Q: What does HSE06+SOC give for cubic Ir3Ge7 (space group Im-3m)?
A: The equilibrium electron-hole pair density of the undoped crystal at 300 K is 1.5e+20 cm^-3, the equilibrium electron-hole pair density of the undoped crystal at 600 K is 1.9e+20 cm^-3 and the equilibrium electron-hole pair density of the undoped crystal at 900 K is 2.6e+20 cm^-3.

Task: estimate the r2SCAN+SOC result for Cu2HgGeTeS3 (space group Cm) (remark: The undoped crystal's own electrons and holes change the coefficient by 10 μV/K or more up to 10¹⁸ per cm³ at 300 K, up to 10¹⁹ at 600 K and up to 10²⁰ at 900 K, and the second set's often at heavier doping and lower temperature too. Those values, of which some even have their sign reversed, hang on the gap, and on giving electrons and holes the same relaxation time. r2SCAN usually makes a gap too narrow. HSE06 gives these bands a gap of 0.80 eV).
Answer: equilibrium electron-hole pair density of the undoped crystal at 300 K 1.2e+17 cm^-3, equilibrium electron-hole pair density of the undoped crystal at 600 K 3.1e+18 cm^-3 and equilibrium electron-hole pair density of the undoped crystal at 900 K 1.5e+19 cm^-3

Q: What does r2SCAN+SOC give for tetragonal Pd4Ti2HfSb4 (space group I-42m) (remark: The undoped crystal's own electrons and holes change the coefficient by 10 μV/K or more up to 10¹⁸ per cm³ at 600 K and up to 10¹⁹ at 900 K, and the second set's often at heavier doping and lower temperature too. Those values hang on the gap, and on giving electrons and holes the same relaxation time)?
A: The equilibrium electron-hole pair density of the undoped crystal at 600 K is 2.7e+17 cm^-3 and the equilibrium electron-hole pair density of the undoped crystal at 900 K is 6.2e+18 cm^-3.

Q: What does HSE06+SOC give for Cu2SiSeS2 (space group Imm2)?
A: The equilibrium electron-hole pair density of the undoped crystal at 600 K is 5.8e+14 cm^-3 and the equilibrium electron-hole pair density of the undoped crystal at 900 K is 6.3e+16 cm^-3.

Task: estimate the r2SCAN+SOC result for monoclinic AsS2 (space group P2_1).
Answer: equilibrium electron-hole pair density of the undoped crystal at 900 K 1.9e+16 cm^-3

Task: estimate the r2SCAN+SOC result for Ag3SeO3F3 (space group R3) (remark: The undoped crystal's own electrons and holes change the coefficient by 10 μV/K or more up to 10²¹ per cm³ at 300 K, up to 10²¹ at 600 K and up to 10²¹ at 900 K, and the second set's often at heavier doping and lower temperature too. Those values, of which some even have their sign reversed, hang on the overlap, and on giving electrons and holes the same relaxation time. r2SCAN can close a real gap. HSE06 gives these bands a gap of 0.95 eV; The holes are so heavy that they may hop rather than move in bands, which the calculation assumes).
Answer: equilibrium electron-hole pair density of the undoped crystal at 300 K 7.2e+19 cm^-3, equilibrium electron-hole pair density of the undoped crystal at 600 K 1.5e+20 cm^-3 and equilibrium electron-hole pair density of the undoped crystal at 900 K 2.5e+20 cm^-3

Q: What does HSE06+SOC give for AgMg2InTe4 (space group I-42m)?
A: The equilibrium electron-hole pair density of the undoped crystal at 900 K is 3.9e+14 cm^-3.

Task: estimate the HSE06+SOC result for monoclinic BiTeS (space group C2/m).
Answer: equilibrium electron-hole pair density of the undoped crystal at 300 K 1.9e+19 cm^-3, equilibrium electron-hole pair density of the undoped crystal at 600 K 3.5e+19 cm^-3 and equilibrium electron-hole pair density of the undoped crystal at 900 K 6.4e+19 cm^-3

Task: estimate the HSE06+SOC result for Sn4GeSe5 (space group I4).
Answer: equilibrium electron-hole pair density of the undoped crystal at 300 K 1.9e+16 cm^-3, equilibrium electron-hole pair density of the undoped crystal at 600 K 1.5e+18 cm^-3 and equilibrium electron-hole pair density of the undoped crystal at 900 K 9e+18 cm^-3

Q: What does HSE06+SOC give for MgHg2CdTe4 (space group I-42m)?
A: The equilibrium electron-hole pair density of the undoped crystal at 600 K is 2.5e+15 cm^-3 and the equilibrium electron-hole pair density of the undoped crystal at 900 K is 7.9e+16 cm^-3.

Q: What does HSE06+SOC give for cubic GeSe?
A: The equilibrium electron-hole pair density of the undoped crystal at 300 K is 1.3e+17 cm^-3, the equilibrium electron-hole pair density of the undoped crystal at 600 K is 1.9e+18 cm^-3 and the equilibrium electron-hole pair density of the undoped crystal at 900 K is 7.3e+18 cm^-3.

Q: What does HSE06+SOC give for hexagonal SnCuLu (space group P6_3mc)?
A: The equilibrium electron-hole pair density of the undoped crystal at 300 K is 5.8e+20 cm^-3, the equilibrium electron-hole pair density of the undoped crystal at 600 K is 6e+20 cm^-3 and the equilibrium electron-hole pair density of the undoped crystal at 900 K is 6.3e+20 cm^-3.

Task: estimate the HSE06+SOC result for orthorhombic SnAg2BaSe4 (space group I222).
Answer: equilibrium electron-hole pair density of the undoped crystal at 600 K 2.8e+15 cm^-3 and equilibrium electron-hole pair density of the undoped crystal at 900 K 1e+17 cm^-3

Q: What does HSE06+SOC give for monoclinic Sn5CaTe6 (space group C2/m)?
A: The equilibrium electron-hole pair density of the undoped crystal at 300 K is 7.1e+13 cm^-3, the equilibrium electron-hole pair density of the undoped crystal at 600 K is 6.3e+16 cm^-3 and the equilibrium electron-hole pair density of the undoped crystal at 900 K is 1.2e+18 cm^-3.

Q: What does HSE06+SOC give for orthorhombic CuNa2P (space group Cmcm)?
A: The equilibrium electron-hole pair density of the undoped crystal at 900 K is 1.8e+16 cm^-3.

Task: estimate the r2SCAN+SOC result for YCuOSe (space group P4/nmm).
Answer: equilibrium electron-hole pair density of the undoped crystal at 900 K 1.6e+15 cm^-3